DFT results

adsorbate-free Si(001)-(2×1), reaction SiH3CH3(g) → SiH2CH3* + H* (dissociative adsorption; SiH2CH3 goes to the C atom and H to the Si atom) at the two atoms of one dimer (bare Si and bare C), 2.36 nm² cell by r2SCAN+rVV10 -> d(Si–C) at the TS (bond formed) 2.62 Å, d(H–Si) at the TS (bond formed) 1.65 Å, d(Si–H) at the TS (bond cleaved) 1.63 Å, lower bound on ν_imag at the transition state 130 cm⁻¹